Simulation summary

Within HSE, orthorhombic La2Ni4AsPN2 (Amm2) is found to have a mean atomic volume of 14.0 Å³ per atom.